compound; symmetry; case; method; remark; result
Ca2Au4SO7; No. 5; dopants on mutually distant sites; hybrid DFT (HSE06); -; "calculated largest energy gap near the Fermi level 2.858 eV; calculated E_gap (HOMO-LUMO) 2.858 eV; energy change ΔE on forming the pair from isolated defects 0.026 eV"
Sr3Au2In7; No. 12; Sn_{In} defect (7-fold site), substitution level 1/21; DFT-PBEsol; -; substitution energy -0.09 eV
L12 TiPt3; Pm-3m; Y substituting for Pt, 1 in 24; TM; -; D(E) averaged from about 0.4 eV below to about 0.4 eV above EF 0.686 states/eV per atom
BaLaAuTe3; No. 63; Au_{La}^{0} defect, relative to the pure elements, supercell of 36 atoms; DFT-PBEsol; -; formation energy 5.65 eV
BaRh2Zn2; No. 139; Sr_{Ba} defect, substitution level 1/5; MACE-MPA-0 (machine-learned potential); -; substitution energy -0.28 eV
In2PbF4; -; sheet; DFT (LDA); -; IP 5.47 eV
Al6B2N2AsP5; No. 1; -; PET-OMat-S (machine-learned potential); -; volume per atom 16.1 A^3/atom
Sc3Cu4Sn2; No. 157; V_{Cu}^{0} defect (6-fold site), 27 atoms/cell; hybrid DFT (HSE06); -; D(E) averaged from about 0.4 eV below to about 0.4 eV above EF 0.466 states/eV per atom
SrZn2AlSi; No. 5; -; DFT (r2SCAN); -; "unit-cell edge length a 5.959 Å; b-axis lattice constant 11.00 Å; unit cell dimension c 4.185 Å; density 4.641 g/cm^3; mean nearest-neighbour distance 2.675 Å; average bond length from Si to its 5 closest atoms 2.576 Å"
Ba2ZnAl2; No. 12; Au_{Zn} defect, substitution level 1/7; DFT (r2SCAN); -; "unit-cell edge length a 8.327 Å; b-axis lattice constant 10.44 Å; unit cell dimension c 4.359 Å; mean distance between the dopant and its 4 nearest neighbours 2.576 Å; change in average atomic volume -0.215 %"
Mn2Co4AlGe; No. 166; Cu_{Mn} defect, substitution level 1/8; DFT-PBEsol; -; "D(E) averaged from about 0.4 eV below to about 0.4 eV above EF 0.618 states/eV per atom; spin polarisation near the Fermi level 40.04 %; net spin magnetization integrated over the cell 32.12 μ_B; largest atomic spin magnetic moment 2.756 μ_B"
Rb4MnBr6; No. 167; V_{Rb}^{0} defect (6-fold site), relative to the pure elements, supercell of 44 atoms; PET-OMat-S (machine-learned potential); -; formation energy 2.85 eV
KZrTe2; R3m; -; DFT (r2SCAN); -; "D(E) averaged from about 0.2 eV below to about 0.2 eV above EF 0.596 states/eV per atom; average band velocity magnitude at EF 3.776 10⁵ m/s"
ScIn7N8; No. 12; As_{N} defect (site 1 of 4), substitution level 1/16; hybrid DFT (HSE06); -; substitution energy 3.01 eV
(110) LiPdH surface; No. 123; slab thickness = 21.4 Å; r²SCAN+SOC; -; WF 3.32 eV
(11-20) Cd3Hg2SeTe4 surface; No. 160; slab thickness = 6.8 Å; N12-SX; -; calculated energy band gap 1.82 eV
CdHg2ZnS4; No. 156; -; DFT-PBEsol; -; bulk modulus B 63 GPa
Ruddlesden–Popper Sr3Ti2O7; I4/mmm; Ir substituting for Sr (9-fold site), 1 in 12; mBEEF; doubtful: it includes the strain energy of another functional's geometry; substitution energy 8.95 eV
Zr3NiCu2Al3; P31m; -; HISS; -; D(E) averaged from about 0.4 eV below to about 0.4 eV above EF 0.372 states/eV per atom
(001) LaRhBN surface; No. 129; slab thickness = 7.5 Å; hybrid DFT (HSE06); doubtful: it includes the strain energy of another functional's geometry; surface energy σ 0.98 J m-2
(110) Ir3Ga2Al surface; No. 123; slab thickness = 8.5 Å; r²SCAN+SOC; doubtful: it includes the strain energy of another functional's geometry; surface energy σ 1.52 J m-2
(11-20) Fe2CoNi3 surface; No. 164; slab thickness = 3.7 Å; hybrid DFT (HSE06); doubtful: it includes the strain energy of another functional's geometry; surface energy σ 1.65 J m-2
Sr2Au2Bi; No. 127; -; r²SCAN-L; -; D(E) averaged from about 0.4 eV below to about 0.4 eV above EF 0.526 states/eV per atom
Ca2Pd6Sn; P-3; -; DFT (r2SCAN); -; D(E) averaged from about 0.4 eV below to about 0.4 eV above EF 0.361 states/eV per atom